Calculated properties

HSE06 run on monoclinic ZrO₂, aluminum replacing zirconium neighboring chlorine replacing oxygen, charge -1, spin 1/2, on the O site with 3 Zr at a mean 2.09 Å, about C1 symmetry, nucleus: Zr with 7 O at 2.03 to 2.33 Å, 3.96 Å from the atom with the most spin finished: spin density integrated over the atom's Voronoi cell = 0.023 electrons, s contribution to the site's PAW-sphere spin magnetisation = 0.002 electrons, N_d↑ − N_d↓ in the atom's PAW sphere = 0.019 electrons
rev-vdW-DF2 run on (101) surface of α-cristobalite SiO₂ with 4.9 Q³ silanols/nm², band of the Si-O stretch of O bonded to Hf and Si (mixed with the Hf-O stretch of O bonded to Hf and Si; O-C stretch of CH3 bonded to O; one mode per cell) at the reacting site before the step O-Hf(OMe)3* + H2O → O-Hf(OH)(OMe)2* + MeOH (earlier: Hf(OMe)4 monomer binds at O-H and loses OMe as MeOH), supercell cross-section 1.6 nm² (remark: such values missed their lab check in r2SCAN+rVV10) finished: harmonic frequency ω = 1006 cm-1
rev-vdW-DF2 run on cleavage of oxygen from surface-bound CH₃C(O)CHC(CH₂)O, with CH₃CCHC(CH₂)O and O both staying adsorbed, on NiAl(100) terminated by aluminum (remark: not checked against measurements) finished: reaction energy with each species adsorbed separately = -0.34 eV
r2SCAN ΔSCF on r2SCAN+rVV10 geometries run on amorphous HfO2 with 6.7 OH per nm², C atom (bonded to 3 H and Al; one of 2 alike) of intact adsorbed AlHMe2, coverage 0.84 per nm² (remark: its lab check passed, but had no case like this; one small patch, and a learned potential made the glass) finished: C 1s BE (vs. E_vac of the adsorbate-free surface, one-point calibration to experiment) = 287.71 eV
r2SCAN+rVV10 run on a single Zn adatom at a close-packed step of Al(100) finished: adatom energy at the step bottom relative to the terrace = -0.156 eV
one-shot HSE06 on r2SCAN+rVV10 orbitals and geometries run on free-standing (001) slab of monoclinic (P21/c) ZrO₂ with 6 cation layers, Sc-doped on Zr sites in a 2×1 cell, 2 Sc and 1 O vacancy per 54 Å² cell, bare, dopants in the middle layers (remark: not checked against measurements; the doped film is only metastable; the k-mesh can miss a band edge) finished: ionization potential (IP) at the face with the higher vacuum level = 8.87 eV, IP (surface with the lower vacuum level) = 8.63 eV, electron affinity (EA) at the higher-vacuum-level face = 3.65 eV, electron affinity relative to the lower of the film's two vacuum levels = 3.41 eV, calculated bandgap energy (counting any surface states) = 5.22 eV
RPBE run on C DB backed by three Si atoms near the interface of SiO₂ with the polar faces of 4H-SiC, interface model 2, 0.8 Å into the 4H-SiC from interface 2, the C face, (000-1), of 4H-SiC against SiO2, total charge 0, reaction: C• + H2 → C-H + H (remark: one path at one site in one model; no saddle lies above both ends; the same calculation in HSE06 missed its lab check) finished: reverse energy barrier = 0.04 eV
RPBE on r2SCAN geometries run on CoSi₂ in Fm3̄m, iridium replacing silicon, chemical-potential range limited by precipitation of the pure elements or by vacancies forming spontaneously, without other compounds as competing phases (remark: not checked against measurements) finished: solution energy of Ir under Co-rich conditions, relative to bulk Ir = 0.08 eV, solution energy of Ir under Si-rich conditions, relative to bulk Ir = 0.70 eV
PBE0-D3(BJ)//ωB97X-D3(BJ) run on the gas-phase abstraction IrH(PF3)4 + CH3 → Ir(PF3)4 + CH4 (remark: the same calculation in ωB97M-V missed its lab check on transition metals' reaction enthalpies; strong spin-orbit coupling is left out) finished: enthalpy of reaction at 298 K = -91.4 kJ mol⁻¹
RPBE//rev-vdW-DF2 run on the reaction Hf(CH3)Cp2* → Hf(CH3)(Cp)* + (Cp)* on Hf/N-terminated HfN(100) (remark: this method puts whole depositions too far uphill) finished: reaction energy with each species adsorbed separately = -0.89 eV
RPBE run on Co diffusion along the Σ17 (410)[001] symmetric tilt grain boundary in fcc Cu (remark: the same calculation in r2SCAN missed its lab check) finished: E(substitutional Co) − E(most stable Co state there) = 0.00 eV, ΔE(Co_Cu–V_Cu) vs. the lowest-energy Co configuration there = 0.35 eV, interstitial or interstitialcy Co defect energy, with the most stable Co state there as zero = 0.24 eV
DD-r2SCAN run on diamond cubic Si in Fd-3m, Au on Si's site next to C on Si's site, in its lowest form at each charge finished: lowest eigenvalue of the elastic dipole tensor in charge state +1, with the Fermi level at the VBM (positive for lattice expansion) = -20.3 eV, middle principal elastic dipole moment at charge +1, Fermi level at VBM (sign convention: positive expands the crystal) = -20.3 eV, largest eigenvalue of the defect force-dipole tensor at charge +1, with the Fermi level at the valence band edge (positive when the defect expands the lattice) = 0.4 eV
r2SCAN run on AlN, boron replacing aluminum neighboring yttrium replacing aluminum, charge +1, Cs symmetry, local vibrational mode: the 2nd highest of 2 finished: harmonic frequency ω = 964 cm-1, harmonic vibrational frequency with the defect's ¹¹B replaced by ¹⁰B = 992 cm-1
r2SCAN+rVV10//rev-vdW-DF2 run on splitting of surface-bound HCOOH into surface-bound HCOO and one hydrogen adatom on iridium (111) precovered with methylcyclopentadienyl at an areal density of 1.9 nm⁻², cell cross-section 1.61 nm^2 (remark: the same calculation in rev-vdW-DF2 missed its lab check on clean surfaces' barriers) finished: activation energy from the adsorbed reactant = 0.18 eV, reverse barrier referenced to the products adsorbed separately = 0.98 eV
PBEsol ΔSCF on r2SCAN+rVV10 geometries run on bare θ-TaN(0001), ending in Ta, surface Ta atom (bonded to 3 N, and to 2 O of the adsorbate; level with the adsorbate-free surface's top heavy atom; one of 3 alike) beside reacted RuO4 (split into Ru (on Ta) and 4 × O (on Ta)), θ = 1.12 nm⁻² (remark: its lab check passed, but had no case like this; the surface is metastable, as it has a lower form; its calibration, in a metal, may not carry over; other products may be lower) finished: BE(Ta 4f7/2) relative to the Fermi edge with single-line experimental calibration = 23.15 eV
r2SCAN+rVV10 run on Mo(110)/w-Al₀.₆₇Sc₀.₃₃N(0001)/Mo(110) capacitor in short circuit, 8 cation planes thick, ordered alloy with zigzag chains of the rarer cation, bcc Mo strained to fit the film, single domain, with 1/3 O added for each outermost cation at its top interface, polarized toward the top interface, at the interface that the polarization points away from (remark: not checked against measurements; an interface reacted) finished: surface density of contacts between the film's Sc and the electrode's Mo = 15.7 per nm², d_min(Sc_film–Mo_electrode) = 2.74 Å, avg. contact length, film Sc to electrode Mo = 3.28 Å